First-principles data

Q: What does r²SCAN+rVV10 with HSE06 band edges give for interstitial Cl in wurtzite CdS (P63mc) (remark: a lower state may be missing; a further charge may be stable)?
A: The max. stable charge state q is 1 e and the lower limit of the stable charge states is -1 e.

Q: What does HSE give for Ir replacing Hf in ferroelectric orthorhombic HfO2 (remark: a charge may not be stable; the carriers may be the host's own)?
A: The max. stable charge state q is 3 e.

Q: What does r²SCAN+rVV10 with HSE06 band edges give for H replacing Se in cristobalite-like GeSe2 (I-42d, #122) (remark: this method missed its lab check)?
A: The max. stable charge state q is 1 e and the lower limit of the stable charge states is -1 e.

Q: What does r²SCAN with HSE06 band edges give for Nb on Ta's site in B-Ta2O5 (C2/c) (remark: a further charge may be stable)?
A: The max. stable charge state q is 0.00 e and the lower limit of the stable charge states is -1 e.